{"compound": "Os2Al3", "space_group": "I4/mmm", "system": "isolated [100] wire in vacuum, 0.47 nm in diameter,, 4 atoms per unit cell, composition Al2Os2", "method": "r2SCAN", "bond deficit of the ideal cut normalised to the bulk bond count (r_cut = 3.2 Å) [%]": 50, "share of atoms with fewer nearest neighbours than in the bulk (ideal cut) [%]": 100}
{"compound": "the reaction Mo((CH3)3CN)2(N(CH3)2)2* → Mo(CH3C(CH2)(CH3)N)((CH3)3CN)(N(CH3)2)2* + H* on Mo(321) precovered with 16.2 B per nm²", "system": "1.67 nm² cell", "method": "rev-vdW-DF2", "remark": "this method missed its lab check on clean surfaces' barriers; an adsorbed state may be short-lived; the barrier may be far too high, as the path may not begin at the reactant's lowest pose", "E_TS − E_IS, with the adsorbed reactant as initial state [eV]": 1.30}
{"compound": "ordered In0.25Al0.75As", "space_group": "P-43m", "system": "Pd in an interstitial position, ordered alloy", "method": "r2SCAN with HSE06 band edges", "remark": "a lower state may be missing; such peaks were too low in GaN", "peak emission energy E_em for electron capture at charge +1 (if radiative) [eV]": 1.71}
{"compound": "single Nb adatom at a densely packed step edge of Au(100)", "method": "r2SCAN+rVV10", "remark": "a lower site may have been missed; the adatom is metastable, as it's lower once it enters or rearranges the surface", "distance to the nearest Au atom at the step's foot [Å]": 2.68, "Bader partial charge at the base of the step [e]": 1.27, "magnitude of the Hirshfeld spin moment at the step's foot [Bohr magnetons]": 1.88}
{"compound": "TaF5(ads) → TaF4(ads) + F(ads) on TaSi2(10-12) (Si termination, Ta precoverage 17.7 nm⁻²)", "system": "slab area 1.53 × 10⁻¹⁴ cm² per cell", "method": "harmonic transition-state theory on r2SCAN+rVV10//rev-vdW-DF2", "remark": "the same calculation in rev-vdW-DF2 missed its lab check on clean surfaces' barriers; an adsorbed state may be short-lived; the layer has a lower arrangement that the search missed; the surface itself rearranges; a lower path, on which other bonds change too, may exist; may be too fast, as any rise to the separated fragments isn't counted", "log10 of the forward rate constant in s⁻¹ at 200 °C": 7.5, "log10 of the forward rate constant in s⁻¹ at 300 °C": 8.4, "log10 of the forward rate constant in s⁻¹ at 400 °C": 9.0}
{"compound": "gaseous W(C2H4)(CO)4", "system": "name: tetracarbonyl(ethylene)tungsten", "method": "G0W0@ωB97X-D3(BJ)//ωB97X-D3(BJ)", "remark": "not checked against measurements", "E_B of occupied level 19 (numbered from the HOMO, degenerate levels grouped) [eV]": 24.8, "E_B of occupied level 20 (numbered from the HOMO, degenerate levels grouped) [eV]": 33.8, "E_B of occupied level 21 (numbered from the HOMO, degenerate levels grouped) [eV]": 34.6}
{"compound": "hydroxylated m-HfO2(-111) with 2.3 terminal and 2.3 bridging OH groups per nm²", "system": "band of the Hf-O stretch of O bonded to Hf and Si (one mode per cell) at the reacting site after the step O-H* + SiMe3Cl → O-SiMe3* + HCl, computational cell 1.3 nm² in area", "method": "PBEsol", "remark": "not checked against measurements; the product may have lower forms; less sure, as it couples to atoms that were held", "infrared intensity per cell for polarization perpendicular to the surface [km/mol]": 8.4}
{"compound": "cubic BN (F-43m) with a 1.56% Sn fraction on the B sublattice (1.3×10²¹ cm⁻³)", "system": "neutral dopants in a periodic supercell, undoped r2SCAN lattice parameters, without SOC", "method": "r2SCAN", "remark": "not checked against measurements", "Fermi level position with respect to the conduction band edge (E_F − E_c) [eV]": 0.454}
{"compound": "reaction Ni(dmap)2* → Ni(CH3N(CH3)CHCH(CH3)O)(dmap)* + H* on Ni/Si-terminated NiSi(111) precovered with 2.6 H per nm²", "system": "1.54 nm² cell, dmap: 1-dimethylamino-2-propoxide", "method": "rev-vdW-DF2", "remark": "this method missed its lab check on clean surfaces' barriers; the clean surface was searched harder than the layer; further bonds break past the saddle", "ΔΔE_TS (covered − clean, each vs. gas phase) [eV]": 0.70}
{"compound": "a-In–Ga–Zn–O with cation ratio In:Ga:Zn = 1:1:4", "system": "O atom (neighbours Ga at 1.82 Å (which has 4 O), Zn at 1.98 Å (4 O), Zn at 1.99 Å (4 O); 2.93 Å from the defect) at an O vacancy with one H 3.8 Å away (charge -1; as H on metal; the missing O was bonded to 1 In, 1 Ga and 2 Zn; the metals nearest to the vacant site are Zn at 1.6 Å, In at 1.6 Å, Zn at 2.1 Å, Zn at 2.4 Å and Ga at 2.9 Å)", "method": "HSE06 on r2SCAN geometries", "remark": "such values missed their lab check; a learned potential made the glass; it may ionize in a larger cell; metals trap two of the electrons, and in HSE06 such forms are almost never as stable as charge +1; the sign means little, as η is near 1", "nuclear quadrupole coupling constant C_Q of ¹⁷O [MHz]": -3.62, "asymmetry parameter of the nuclear quadrupole interaction": 0.94}
{"compound": "clean Rh(111)", "system": "ordered monolayer of the thiol C11H25NS (R-SH → RS* + ½ H2, R = 11-aminoundecyl)", "method": "BEEF-vdW on rev-vdW-DF2 geometries", "remark": "not checked against measurements; a small difference, which magnifies errors", "ΔE per added molecule (4.02 → 4.60 molecules/nm², ΔE < 0 favorable) [eV]": -1.1, "ΔE per added molecule (4.60 → 5.36 molecules/nm², ΔE < 0 favorable) [eV]": -3.3}
{"compound": "reaction Ni(iPr-amd)2(g) + 5 Al(CH3CH(CH2)CH3)3(g) → NiAl3(s) + 2 Al(CH3CH(CH2)CH3)2(iPr-amd)(g) + 11 CH3C(CH2)CH3(g) + 11/2 H2(g)", "system": "iPr-amd: N,N'-diisopropylacetamidinate", "method": "ωB97M-V with measured sublimation enthalpies and rev-vdW-DF2's formation energy of the solid", "remark": "this method missed its lab check", "Δ_rH(298 K) [eV]": 1.32}